At the r2SCAN ΔSCF level, a Ga atom (neighbours O at 1.82, 1.84 and 1.87 Å; H at 1.59 Å; nearest metal In at 2.87 Å; 1.59 Å from the defect) at an O vacancy holding one H (charge -1; as H on metal; the missing O was bonded to 1 In, 2 Ga and 1 Zn; nearest metals Ga at 1.8 Å, Ga at 2.1 Å, In at 2.3 Å, Zn at 2.4 Å and In at 3.7 Å) in non-crystalline InGaZnO4 (remark: not checked against measurements; a learned potential made the glass; metals trap two of the electrons, and in HSE06 such forms are almost never as stable as charge +1; without the cell's charged background, about 0.2 eV higher per unit of positive charge) shows a Ga 2p core-level binding energy shift relative to the Ga average in the defect-free film of -0.30 eV.